Computed values

PET-OMAD-S+D3(BJ) (machine-learned potential) run on LiLaNBr (R3m) finished: volume per atom = 20.3 Å^3/atom
AM05 run on MgAs₂O₆ (P3̄1m, #162) finished: volume per atom = 10.1 Å^3/atom
vdW-DF3-opt2 run on K₂Cs₂H₃Br (Pmmm, #47) finished: formation enthalpy = -0.64 eV atom⁻¹
SevenNet-0 (machine-learned potential) run on Be₄Te₃O (P4̄3m, #215) finished: B0 = 63 GPa
r2SCAN+D3(BJ) run on quartz (silica) (P3₂21, #154), [11̄00]–[0001] shear strain: +6.75% finished: strain energy per atom = 11.31 meV per atom, shear stress = 4.410 GPa
r²SCAN run on intermetallic LaMg₆Al₂ (P4/mmm, #123) finished: formation enthalpy = -0.16 eV atom⁻¹
r²SCAN run on Ga₂B₄N₃P₃ (C222, #21) finished: volume per atom = 10.5 Å^3/atom
r2SCAN+SOC run on intermetallic Au₂Al (C2/m, #12) finished: D(E) averaged from about 0.2 eV below to about 0.2 eV above EF = 0.235 states/eV per atom
PBEsol run on BaAg₄As₂ (barium silver arsenide) (R3̄m, #166) finished: wavenumber of the lowest-lying optical phonon at the Brillouin zone centre (negative if imaginary) = 49.30 cm-1
r²SCAN run on intermetallic CrNiAuPd (Pmmm, #47) finished: volume per atom = 14.3 Å^3/atom
PET-OMat-S (machine-learned potential) run on intermetallic MgZrCu (P4/nmm, #129) finished: volume per atom = 18.9 Å^3/atom
OFR2 run on intermetallic Zr₂TiSn (P4/mmm, #123) finished: D(E) averaged from about 0.4 eV below to about 0.4 eV above EF = 1.251 states/eV per atom
r²SCAN run on NaKTeCl₆ (P312, #149) finished: mass density = 2.374 g/cm³, mean nearest-neighbor separation = 2.652 Å, unit-cell edge length a = 6.978 Å, c-axis lattice parameter = 6.675 Å, average bond length from Cl to its 3 closest atoms = 2.833 Å
M11 run on SrCa2S3 (P-3m1) finished: computed direct gap Eg,dir = 8.775 eV
PBEsol run on VMoN₂ (vanadium molybdenum nitride) (Amm2, #38) finished: elastic-constant Debye temperature TD = 877.8 K
r2SCAN+D3(BJ) run on NbN₂F₄ (P1̄, #2) finished: computed Eg = 0.00 eV